Calculated properties

PW91 predicts that RuMoIr2Si8 [P2/m] (remark: doubtful: it includes the strain energy of another functional's geometry) has a mixing enthalpy with respect to Cmmm RuMo3Si8 and Cmmm RuIr3Si8 of 80.88 meV atom⁻¹.

DFT-r2SCAN gives RuMo2IrSi8 [Cmmm, No. 65] (remark: doubtful: it includes the strain energy of another functional's geometry) a mixing enthalpy with respect to Cmmm RuMo3Si8 and Cmmm RuIr3Si8 of 29.18 meV atom⁻¹.